First-principles data

DFT-r2SCAN predicts that LuHSe (P-6m2) has a me* (∥ ab) of 0.21 mₑ and a me* along c of 0.58 mₑ.
r²SCAN+U predicts that MnZrO3 (R3c) has a me* (∥ ab) of 3.3 mₑ and a me* along c of 5.0 mₑ.
r²SCAN+U predicts that Rb7Fe2O8 (P21/c) has an effective mass of electrons along the crystallographic b axis of 13 mₑ and a me*[100] of 18 mₑ.
DFT-r2SCAN gives Li2SrSiS4 (I-42m) a me* (∥ ab) of 0.49 mₑ and a me* along c of 0.42 mₑ.
r²SCAN+rVV10 predicts that C11H10CrO3 (P21/m) has an effective electron mass at 4° to the c direction of 2.4 mₑ, an effective mass of electrons along the crystallographic b axis of 2.7 mₑ and a me* at 4° from the (100) plane normal of 3.5 mₑ.
DFT-r2SCAN gives Na5MoO4N (Cmcm) a me* along c of 2.1 mₑ, a me*[100] of 3.0 mₑ and an effective mass of electrons along the crystallographic b axis of 18 mₑ.
DFT-r2SCAN gives UO2(SeO4) (P21/c) a me* at 2° from the (100) plane normal of 24 mₑ and an effective electron mass at 2° to the c direction of 46 mₑ.
r²SCAN+U predicts that V(PO4)Cl (C2/c) has an electron effective mass me* at 2° to [101] of 1.2 mₑ, an electron effective mass me* at 5° to [10−1] of 18 mₑ and an effective mass of electrons along the crystallographic b axis of 24 mₑ.
DFT-r2SCAN gives SrAg2TeO6 (P21/c) an electron effective mass me* at 12° to [10−1] of 0.90 mₑ, an effective mass of electrons along the crystallographic b axis of 3.9 mₑ and an electron effective mass me* at 24° to [101] of 14 mₑ.
r²SCAN+U+rVV10 predicts that CsKMoBr6 (P312) has a me* (∥ ab) of 4.8 mₑ and a me* along c of 21 mₑ.
r²SCAN+rVV10 gives LiTlZrSe3 (P21/m) an effective mass of electrons along the crystallographic b axis of 0.40 mₑ, an electron effective mass me* at 11° to [101] of 12 mₑ and an electron effective mass me* at 15° to [10−1] of 30 mₑ.
r²SCAN+U gives CaMnF6 (R-3) a me* (∥ ab) of 8.7 mₑ and a me* along c of 8.0 mₑ.
r²SCAN+rVV10 predicts that Na2AgAsSe4 (I-4) has a me* (∥ ab) of 1.8 mₑ and a me* along c of 1.1 mₑ.
DFT-r2SCAN gives ternesite (Ca5Si2O8(SO4)) a me*[100] of 0.57 mₑ, an effective mass of electrons along the crystallographic b axis of 0.58 mₑ and a me* along c of 0.60 mₑ.
r²SCAN+U predicts that Ca6Co5O15 (C2) has an electron effective mass me* at 4° to [10−1] of 22 mₑ, an effective mass of electrons along the crystallographic b axis of 37 mₑ and an electron effective mass me* at 26° to [101] of 48 mₑ.
r²SCAN+rVV10 predicts that NaDyTe2 (R-3m) has a me* (∥ ab) of 0.39 mₑ and a me* along c of 0.62 mₑ.
r²SCAN+U predicts that SnVF4 (C2/c) has an effective electron mass at 3° to the c direction of 0.80 mₑ, a me* at 3° from the (100) plane normal of 1.0 mₑ and an effective mass of electrons along the crystallographic b axis of 1.8 mₑ.
DFT-r2SCAN predicts that SrAu2(SO4)4 (C2/m) has an electron effective mass me* at 16° to [101] of 12 mₑ and an effective mass of electrons along the crystallographic b axis of 18 mₑ.
DFT-r2SCAN gives Sr2P2S6 (P21/c) a me* at 16° from the (100) plane normal of 0.66 mₑ, an effective electron mass at 16° to the c direction of 2.6 mₑ and an effective mass of electrons along the crystallographic b axis of 4.2 mₑ.
r²SCAN+rVV10 predicts that C24H26N6O4 (P-1) has a me* at 5° from the (100) plane normal of 4.1 mₑ, an electron effective mass me* (24° off the b-axis) of 12 mₑ and an electron effective mass me* at 10° to [01−1] of 18 mₑ.
DFT-r2SCAN predicts that Na3CeSb2S6 (C2/m) has a me*[100] of 1.2 mₑ, an effective mass of electrons along the crystallographic b axis of 1.4 mₑ and an electron effective mass perpendicular to the ab plane of 8.1 mₑ.
r²SCAN+U gives CsMo4O4(P3O10)(P2O7)2 (P-1) an effective mass of electrons along the crystallographic b axis of 17 mₑ.
r²SCAN+rVV10 gives AlNS2Cl6 (P21/m) an effective mass of electrons along the crystallographic b axis of 2.1 mₑ.
r²SCAN+rVV10 gives SnSeS (Pmn21) a me*[100] of 0.24 mₑ, a me* along c of 0.48 mₑ and an effective mass of electrons along the crystallographic b axis of 0.49 mₑ.